monoclinic zirconium dioxide, Zn at the Zr position, charge -1, spin 1/2, about C1 symmetry, nucleus: Zr with 7 O at 2.02 to 2.33 Å, 4.67 Å from the atom with the most spin; r²SCAN on HSE06 geometries (remark: this charge is never the stable one); C_Q(⁹¹Zr): -24.2 MHz; local spin population from Voronoi analysis: 0.003 electrons
HfZrO4 (space group Pc), Mg on Hf's site next to W on Hf's site, polar orthorhombic phase, Hf and Zr in alternate (001) planes, charge -2, spin 1, about C1 symmetry, nucleus: Zr with 7 O at 2.07 to 2.31 Å, 3.4 Å from the atom with the most spin; PBEsol on HSE06 geometries (remark: not checked against measurements); C_Q(⁹¹Zr): -20.2 MHz